compound	system	method	remark	⁷¹Ga C_Q [MHz]	EFG asymmetry parameter η
amorphous In-Ga-Zn-O (In:Ga:Zn = 3:1:2)	Ga atom (bonded to 4 O; 3.67 Å from the defect) at interstitial H (charge -1; as a hydroxyl; nearest metals Ga at 2.4 Å, In at 2.6 Å, Zn at 2.7 Å, In at 2.7 Å and In at 2.9 Å)	r2SCAN meta-GGA	such values missed their lab check; a learned potential made the glass; metals trap two of the electrons, and in HSE06 such forms are almost never as stable as charge +1; includes a lasting rearrangement of the glass	7.7	0.61